First-principles data

Formula	Symmetry	Functional	Calculated density [g/cm3]	Energy relative to competing phases [meV atom⁻¹]	Cohesive energy of the solid [eV atom⁻¹]
TiFeCoAl	F-43m	r²SCAN	6.61	-11	4.88